Simulation summary

| Compound | Case | Functional | min. Ti bond length (most stable DW site) [Å] | AIM charge of Ti (Bader partitioning) at its optimal site at the domain wall [e] | d_min(Ti) in the preferred domain [Å] | Bader charge on Ti in the energetically favored domain [e] |
|---|---|---|---|---|---|---|
| wurtzite GaN with Ti replacing Ga at the 180° domain wall on (213̄0) | IDB* structure, kink-kink separation 2.5 cells, kink-mediated wall motion using the existing kinks, defect charge state q = +1, areal density 1/(87 Å²) on the wall | r²SCAN+rVV10 | 1.90 | 2.05 | 1.92 | 2.05 |